First-principles data

With r²SCAN, we obtain for a substrate-free layer, 0.71 nm thick, parallel to the (10-10) plane of osmium in P63/mmc, No. 194 (6 atomic layers, Os termination top and bottom, bulk-truncated d_12 = 0.79 Å) (remark: not checked against measurements; magnetic here, unlike the bulk, perhaps spuriously) an excess energy with respect to bulk at 0 K of 0.892 eV atom⁻¹ and an excess energy per unit nominal surface area at 0 K of 3.62 J/m2.
With PBEsol on rescaled r2SCAN geometries, we obtain for a free-standing wire, 1.69 nm across and running along [110], of iridium in Fm-3m, No. 225 (43-atom repeat unit) (remark: not checked against measurements) an excess energy with respect to bulk at 0 K of 0.649 eV atom⁻¹ and an excess energy per unit nominal surface area at 0 K of 3.12 J/m2.
With r²SCAN, we obtain for a free-standing wire, 0.86 nm across and running along [10-10], of elemental ruthenium in P63/mmc, No. 194 (20-atom repeat unit) (remark: not checked against measurements; magnetic here, unlike the bulk, perhaps spuriously) an excess energy with respect to bulk at 0 K of 1.361 eV atom⁻¹ and an excess energy per unit nominal surface area at 0 K of 3.45 J/m2.
With RPBE on rescaled r2SCAN geometries, we obtain for a substrate-free layer, 1.35 nm thick, parallel to the (110) plane of elemental rhodium in Fm-3m, No. 225 (10 ML thick) (remark: not checked against measurements) an excess energy with respect to bulk at 0 K of 0.278 eV atom⁻¹ and an excess energy per unit nominal surface area at 0 K of 2.12 J/m2.
With RPBE on rescaled r2SCAN geometries, we obtain for a free-standing 3.06 nm thick (111) film of NiAl in Pm-3m (37 atomic layers, both faces Al-terminated) (remark: not checked against measurements) an energy per atom relative to the bulk crystal at 0 K (excess atoms referenced to Al metal) of 0.068 eV atom⁻¹ and a 0 K surface excess energy per nominal area with a metallic Al reservoir for off-stoichiometric atoms of 1.37 J/m2.
Calculations on a free-standing 0.43 nm thick (110) film of Mo3Si in Pm-3n (5 atomic layers, both faces Si-terminated) with r²SCAN (remark: not checked against measurements) yield an E − E_bulk per atom (0 K, μ of excess atoms set to that of diamond-cubic Si) of 0.688 eV atom⁻¹ and a surface energy per nominal area at 0 K (excess atoms referenced to diamond-cubic Si) of 1.63 J/m2.
Calculations on a free-standing wire, 0.79 nm across and running along [111], of titanium(III) nitride in Fm-3m, No. 225 (38 atoms per unit cell, composition Ti19N19) with RPBE on rescaled r2SCAN geometries (remark: not checked against measurements) yield an excess energy with respect to bulk at 0 K of 0.772 eV atom⁻¹ and an excess energy per unit nominal surface area at 0 K of 2.53 J/m2.
With RPBE on rescaled r2SCAN geometries, we obtain for a free-standing wire, 0.81 nm across and running along [111], of IrAl in Pm-3m, No. 221 (20 atoms per unit cell, composition Al10Ir10) (remark: not checked against measurements) an excess energy with respect to bulk at 0 K of 0.930 eV atom⁻¹ and an excess energy per unit nominal surface area at 0 K of 2.20 J/m2.
With PBEsol on rescaled r2SCAN geometries, we obtain for a substrate-free layer, 1.07 nm thick, parallel to the (001) plane of titanium disilicide in Fddd, No. 70 (a < b < c setting, 5 atomic planes) (remark: not checked against measurements) an excess energy with respect to bulk at 0 K of 0.349 eV atom⁻¹ and an excess energy per unit nominal surface area at 0 K of 2.15 J/m2.
With RPBE on rescaled r2SCAN geometries, we obtain for a free-standing 3.01 nm thick (111) film of RuAl in Pm-3m (35 atomic layers, both faces Al-terminated) (remark: not checked against measurements) an energy per atom relative to the bulk crystal at 0 K (excess atoms referenced to Al metal) of 0.095 eV atom⁻¹ and a 0 K surface excess energy per nominal area with a metallic Al reservoir for off-stoichiometric atoms of 1.69 J/m2.
Calculations on a free-standing wire, 0.81 nm across and running along [110], of cobalt monosilicide in P213, No. 198 (30 atoms per unit cell, composition Co15Si15) with PBEsol on rescaled r2SCAN geometries (remark: not checked against measurements) yield an excess energy with respect to bulk at 0 K of 0.902 eV atom⁻¹ and an excess energy per unit nominal surface area at 0 K of 2.76 J/m2.
Calculations on a substrate-free layer, 1.82 nm thick, parallel to the (111) plane of molybdenum in Im-3m, No. 229 (20 ML thick) with r²SCAN (remark: not checked against measurements) yield an excess energy with respect to bulk at 0 K of 0.346 eV atom⁻¹ and an excess energy per unit nominal surface area at 0 K of 3.22 J/m2.